Computed values

rev-vdW-DF2 predicts that CH3N(C)CH(O)CHN(C)CH3* dissociation into CH3N(C)CHCHO* and CH3NC* on Co(0001) has a C-N bond length in the transition state (breaking bond) of 1.82 Å, a magnitude of the imaginary frequency at the transition state in the rigid-slab approximation of 384 cm^-1, a net atomic Bader charges summed over the adsorbate in the transition state of -1.25 e and an E_ZPE(TS) − E_ZPE(IS) of -0.07 eV.